Compound; Space group; Functional; Volume [Å³ per atom]
intermetallic Mg2ZnAl; Pm; MACE-MPA-0 (machine-learned potential); 19.1